Formula; Case; Functional; Remark; per-cell infrared absorption intensity for light polarized normal to the surface [km/mol]
pristine Mo(110); "band of the C-C stretch of CH bonded to two C and Co (mixed with the bend of CH bonded to two C and Co; the higher in wavenumber of 2 such; 2 modes per cell) at the reacting site after the step CoCp(CO)2 → Co(C5H5)(CO)* + CO*, 1.1 nm² cell"; rev-vdW-DF2; "not checked against measurements; the product may have lower forms"; 0.6